Formula; Space group; Functional; Magnetization M [μ_B/atom]
orthorhombic Sr₂Ge₂TeO₉; I222, orthorhombic; DFT (PBEsol); 0.00